Simulation summary

Task: estimate the the Wannier-Mott model (on r2SCAN's masses and permittivity) result for rhombohedral perovskite cesium germanium chloride (remark: by the Wannier-Mott model).
Answer: calculated exciton binding energy E_b accounted for in the optical band gap 0.14 eV

Q: What does the RPA on the volume (on PBEsol's orbitals) give for double perovskite Ba2INaO6?
A: The RPA atomic volume is 14.48 A^3/atom.

Q: What does r2SCAN+rVV10 give for the Ca-Rh compound Ca6Rh (P-31m, No. 162)?
A: The magnetization M is 0.0 μB per atom.

Task: estimate the r²SCAN result for the Nb-Ni-Be compound NbNi2Be2 (I4/mmm, No. 139).
Answer: E_f -0.2 eV per atom